Computed values

| compound | system | functional | remark | result |
|---|---|---|---|---|
| Co–In pair (neutral atoms, isolated) | lowest state found, E(AB) − E(A) − E(B) | scalar-relativistic Hartree-Fock | not checked against measurements | interaction energy at a separation of 0.3 Å 8360.7 eV; interaction energy at a separation of 0.35 Å 5634.5 eV; interaction energy at a separation of 0.4 Å 3924.5 eV; interaction energy at a separation of 0.45 Å 2833.7 eV; interaction energy at a separation of 0.5 Å 2060.9 eV; interaction energy at a separation of 0.6 Å 1086.9 eV |
| wurtzite GaN with Ca on 8.33% of the cation sites and Zr on 8.33% of the cation sites | (0001) film at +2% biaxial strain, one quasi-random Ga40Ca4Zr4N48 cell, single domain | r2SCAN+rVV10 | not checked against measurements | piezoelectric coefficient e33 1.52 C/m2; piezoelectric coefficient e31 -0.31 C/m2; piezoelectric coefficient e15 -0.21 C/m2; piezoelectric stress constant e31,f of a clamped thin film -0.89 C/m2 |
| Sr2TiO4 (Ruddlesden-Popper) | (001) film, -0.5% epitaxial strain, I4/mmm phase, ideal RP cell axes, a ≤ b | PBEsol | not checked against measurements | a-axis lattice constant 3.853 angstrom; length of lattice vector b 3.853 angstrom; c lattice parameter 12.540 angstrom; cell volume divided by the number of formula units 93.07 Å^3; avg. ∠M–X–M (X = anion linking MX₆ octahedra) 180.0 deg |
| anatase-phase TiO2 | (001) film strained 50% of the way to the lattice of SrRuO3, space group I41/amd, the ideal anatase cell's axes a ≤ b | PBEsol | the same calculation in r2SCAN+rVV10 missed its lab check; r2SCAN+rVV10 missed a lab check of how strain shifts anatase's soft mode | soft phonon frequency for polarization along a 173 1/cm; ω_soft (E ∥ b) 173 1/cm; ω_soft (E ∥ c) 341 1/cm; proportion of the ionic dielectric response along a arising from the soft phonon 0.95; fraction of the b-axis ionic permittivity due to the soft mode 0.95; soft-mode fraction of the ionic dielectric constant along c 1 |
| RuCp2 adsorbed on Ru/Si-terminated CsCl-type RuSi(110) | - | rev-vdW-DF2 | - | adsorption-induced change in zero-point energy 0.01 eV; total net Bader charge summed over the adsorbate atoms 0.09 e; adsorption-induced work function change at a coverage of one adsorbate per 1.7 nm² -0.76 eV; highest harmonic wavenumber of the adsorbate 3156 1/cm |
| H-free amorphous silicon oxycarbide with 9 at.% C (Si42C10O64 model) | one H2 molecule, lowest-energy site in one cell, centered 2.94 Å from the nearest atom of the pristine glass, shortest contact H–O 2.59 Å | rev-vdW-DF2 on r2SCAN+rVV10 geometries | not checked against measurements; the glass is a bond-switching model | E(host + dissolved gas) − E(host) − E(free gas) -0.14 eV |
| OH⁻ attack on a Si(OSiH3)(OH)F-OSiH3 cluster representing SiO2 with Si–O bond rupture in aqueous medium | associative attack at 1 molar etchant, with 3 more water molecules included explicitly | PBE0-D3(BJ)/SMD//B3LYP-D4 | this method missed its lab check; the change with temperature is unreliable | log10 of the per-bond transition state theory rate in s⁻¹ at 80 °C in 1 M etchant 3.2 |
| InGaZnO4 (amorphous, low density, 4.75 g/cm³) | Zn atom (bonded to 4 O; 2.75 Å from the defect) at an O vacancy holding one H (charge -1; as H on metal; the missing O was bonded to 1 Ga and 2 Zn; nearest metals Ga at 1.8 Å, Zn at 2.3 Å, Zn at 2.7 Å, In at 3.1 Å and Ga at 3.8 Å) | r2SCAN | such values missed their lab check; a learned potential made the glass; metals trap two of the electrons, and in HSE06 such forms are almost never as stable as charge +1 | ⁶⁷Zn quadrupolar coupling constant C_Q 26.1 MHz; η (EFG) 0.63 |
| amorphous In-Ga-Zn oxide (In:Ga:Zn = 5:1:3) | O atom (bonded to 3 In; 2.00 Å from the defect) at interstitial H (charge +1; as a hydroxyl; nearest metals In at 2.6 Å, Zn at 2.6 Å, In at 2.6 Å, In at 2.6 Å and In at 2.7 Å) | r2SCAN | not checked against measurements; a learned potential made the glass; without the cell's charged background, about 0.2 eV higher per unit of positive charge; with the core hole its sign may differ | O 1s binding energy shift in the initial-state approximation, relative to the O mean in the pristine film -0.28 eV; initial-state contribution to the O 1s binding energy shift, referenced to the same atom with no defect present 0.12 eV |
| a-In–Ga–Zn–O with cation ratio In:Ga:Zn = 1:1:2 | O atom (bonded to 3 In and 1 Zn; 2.07 Å from the defect) at an O vacancy holding one H (charge +1; as H on metal; the missing O was bonded to 3 In and 1 Zn; nearest metals Zn at 1.9 Å, In at 2.2 Å, In at 2.3 Å, In at 2.7 Å and Zn at 3.6 Å) | LAK on r2SCAN geometries | such values missed their lab check; a learned potential made the glass; includes a lasting rearrangement of the glass | ¹⁷O QCC (C_Q) 2.70 MHz |
| amorphous In-Ga-Zn oxide (In:Ga:Zn = 2:1:1) | O atom (bonded to 2 In and 1 Ga; 3.18 Å from the defect) at an O vacancy (charge +2; the missing O was bonded to 1 In, 1 Ga and 1 Zn; nearest metals Ga at 2.1 Å, Zn at 2.1 Å, In at 2.3 Å, In at 3.7 Å and In at 3.8 Å) | HSE06 on r2SCAN geometries | such values missed their lab check; a learned potential made the glass | ¹⁷O QCC (C_Q) 5.87 MHz |
| TiBr3(a) → TiBr2(a) + Br(a) on TiN(100)-N/Ti | - | rev-vdW-DF2 | this method puts whole depositions too far uphill | reaction energy at infinite separation of the adsorbed species 0.47 eV |